Within rev-vdW-DF2//r2SCAN+rVV10, trimethylamine adsorbed on model SiOCH: methylated a-SiO$_{2}$, 2.8 Si-CH$_{3}$ nm⁻², 1.4 OH nm⁻² (supercell area of 1.45 nm²) (remark: not checked against measurements; one patch of a glass that a learned potential made; the slab may have a lower form) is found to have a ΔE$_{ads}$ for the molecularly adsorbed state (negative = stable) of -0.78 eV.